Calculated properties

amorphous phase of In-Ga-Zn-O with 1:1:4 cation stoichiometry, Zn atom (bonded to 4 O; 3.43 Å from the defect) at an O vacancy holding two H (charge +2; as one H on metal and a hydroxyl; the missing O was bonded to 1 Ga and 2 Zn; nearest metals Ga at 1.8 Å, Zn at 1.9 Å, Zn at 2.9 Å, Ga at 3.3 Å and Zn at 3.4 Å) by r2SCAN meta-GGA (remark: such values missed their lab check; a learned potential made the glass) → ⁶⁷Zn NQCC (C_Q) -16.8 MHz, quadrupolar asymmetry parameter η_Q 0.86
near-interface regular Zn–O bond, a-Al2O3 on a-InGa3Zn2O8, 0.5 Å into the amorphous InGa3Zn2O8 from interface 2, total charge 0, reaction: Zn-O + H2 → Zn-H + H-O by r²SCAN+rVV10 (remark: one path at one site in one model; the H2 is bound to the site; not checked against measurements) → transition-state energy relative to the isolated neutral site and gas-phase H2 1.05 eV, formation energy of the final state from the neutral site and gas-phase H2 0.89 eV
amorphous phase of In-Ga-Zn-O with 10:1:1 cation stoichiometry, hydroxyl's O at an O vacancy holding two H (charge +2) by HSE06 on r²SCAN geometries (remark: such values missed their lab check; a learned potential made the glass) → 4-site mean of the magnitude of C_Q = eQV_zz/h for O-17 5.19 MHz, ¹⁷O NMR quadrupolar coupling magnitude abs(C_Q), lowest of 4 sites 2.42 MHz, maximum absolute nuclear quadrupole coupling constant C_Q of oxygen-17 among 4 sites 6.87 MHz, 1σ spread in the magnitude of C_Q(¹⁷O) across 4 sites 2.00 MHz
Ag (Fm-3m), freestanding 0.71-nm-thick (111)-oriented thin film, 3-monolayer film, J ∥ [10-1], 300 K by RPBE on rescaled r²SCAN geometries (remark: not checked against measurements) → width-normalised Sharvin conductance G_Sh/W 8.50 G₀/nm, G_ballistic/A 0.903 ×10¹⁵ S/m², ballistic G/A as a fraction of the bulk value 1.04, electrical conductivity normalized to the bulk value for the same constant relaxation time 1.02
Si(111) surface with each topmost Si atom bonded to one H atom, etch step (*Si)GeH2F + HF(g) + H2O(g) → *SiH + GeH2F2(g) + H2O(g) (HF breaking the last Ge-Si back bond, with H2O as the proton's relay), periodic slab with a lateral area of 1.15 nm² by HSE06-D3(BJ)//r²SCAN+rVV10 (remark: not checked against measurements) → co-adsorption energy of the two reactant molecules (negative if bound) -0.91 eV, E_rxn (non-interacting products minus non-interacting reactants) 0.03 eV, ΔE (separated reactants → adsorbed products) -0.44 eV, product desorption energy (total for both gas molecules) 0.47 eV
D022 NbPd3 (I4/mmm) by r2SCAN meta-GGA (remark: not checked against measurements) → square of the intraband plasma energy along the a axis 24.1 eV², (ħω_p,c)² 13.1 eV²
bare (10-10) facet of hexagonal wurtzite ZnO, N atom (in C6H18HfN3; bonded to 2 C and Hf, and to Zn of the surface; one of 2 alike) of the adsorbed product of the step Hf(NMe2)4 → Hf(NMe2)3* + NMe2*, coverage = 0.75/nm2 by HSE06 ΔSCF on r²SCAN+rVV10 geometries (remark: its lab check passed, but had no case like this; the product may have lower forms) → nitrogen 1s ionisation energy referred to the adsorbate-free surface's vacuum level after calibration against a single measured line 403.60 eV
C-type Y2O3, O interstitial neighboring an O interstitial, charge 0, atom: Y with 8 O at 2.22 to 2.46 Å, 2.2 Å from the defect by r2SCAN meta-GGA → QTAIM atomic charge of Y in the ground state 2.21 e, change in Y Bader charge relative to the perfect crystal 0.01 e
Ni5Al3 (Cmmm), (110)-oriented top face, current lying in the (110) plane and normal to [001], single-crystalline, specularity p = 0, a axis shorter than b by r²SCAN + a Boltzmann size-effect model (remark: not checked against measurements; its bulk resistivity comes from a calculation that missed its lab check) → resistivity at 295 K for a film thickness of 5 nm 28.1 μΩ·cm, resistivity at 295 K for a film thickness of 10 nm 21.8 μΩ·cm, resistivity at 295 K for a film thickness of 20 nm 18.4 μΩ·cm
amorphous phase of In-Ga-Zn-O with 3:1:1 cation stoichiometry, Ga atom (with a share of the trapped electrons; neighbours O at 1.86, 1.93 and 1.95 Å; nearest metal In at 2.69 Å; 2.95 Å from the defect) at interstitial H (charge -1; as a hydroxyl; nearest metals In at 2.4 Å, In at 2.5 Å, In at 2.9 Å, Ga at 2.9 Å and Ga at 3.3 Å) by r²SCAN ΔSCF (remark: not checked against measurements; a learned potential made the glass; metals trap two of the electrons, and in HSE06 such forms are almost never as stable as charge +1; without the cell's charged background, about 0.2 eV higher per unit of positive charge) → Ga 2p BE shift vs. mean Ga BE of the defect-free film -0.22 eV
bare Cu(100), ordered monolayer of the sulfonic acid C12H26O3S (R-SO3H → RSO3* + ½ H2, R = dodecyl), 3.94 molecules per nm², 1 per cell by rev-vdW-DF2 (remark: not checked against measurements) → ΔE_rxn per molecule (vs uncoated surface + gas, negative if favourable) -2.25 eV, area-normalised energy of reaction between the uncoated substrate and the vapour (negative when exothermic) -8.9 eV/nm², work function of the bare surface 4.82 eV
isolated system of one neutral chlorine atom and one neutral zinc atom, lowest-energy spin-unrestricted solution found by scalar-relativistic Hartree-Fock (remark: unlike r2SCAN's) → net number of unpaired electrons at 0.35 Å 3
isolated system of one neutral palladium atom and one neutral cadmium atom, ΔE = E_pair − ΣE_atom, lowest electronic state identified by scalar-relativistic Hartree-Fock (remark: not checked against measurements) → interaction potential at an internuclear distance of 0.35 Å 8618.6 eV, interaction potential at an internuclear distance of 0.4 Å 5924.2 eV, interaction potential at an internuclear distance of 0.45 Å 4260.7 eV, interaction potential at an internuclear distance of 0.5 Å 3163.2 eV, interaction potential at an internuclear distance of 0.6 Å 1809.3 eV, interaction potential at an internuclear distance of 0.7 Å 1032.5 eV
amorphous In-Ga-Zn oxide (In:Ga:Zn = 3:2:1), In atom (with a share of the trapped electrons; neighbours O at 2.03, 2.22, 2.24 and 2.27 Å; nearest metal Ga at 2.69 Å; 1.77 Å from the defect) at an O vacancy (charge 0; the missing O was bonded to 3 In and 1 Ga; nearest metals Ga at 1.4 Å, In at 1.8 Å, In at 2.3 Å, In at 2.9 Å and Ga at 3.7 Å) by HSE06 on r²SCAN geometries (remark: such values missed their lab check, which had only other elements; a learned potential made the glass; the structure isn't a minimum in HSE06; the sign means little, as η is near 1) → nuclear quadrupole interaction constant C_Q(¹¹⁵In) 179 MHz, quadrupolar asymmetry parameter η_Q 0.89
low-density a-InGaZnO4 (ρ = 5.24 g/cm³), O atom (bonded to 1 In, 1 Ga and 1 Zn; 3.82 Å from the defect) at interstitial H (charge +1; as a hydroxyl; nearest metals Ga at 2.4 Å, Zn at 2.7 Å, Zn at 2.9 Å, Zn at 2.9 Å and Ga at 3.1 Å) by LAK on r²SCAN geometries (remark: such values missed their lab check; a learned potential made the glass) → C_Q(¹⁷O) 5.05 MHz
the reaction SiI2N(CH3)2* → SiIN(CH3)2* + I* on Si-terminated TiSi(210) (axes b < c < a) by harmonic transition-state theory on r²SCAN+rVV10//rev-vdW-DF2 (remark: the same calculation in rev-vdW-DF2 missed its lab check on barriers) → log10(k_1/s⁻¹), forward step, T = 200 °C 11.9, log10(k_1/s⁻¹), forward step, T = 300 °C 11.9, log10(k_1/s⁻¹), forward step, T = 400 °C 12.0, log10 of the site-normalized backward rate constant in s⁻¹ at unit coverages, 300 °C 10.7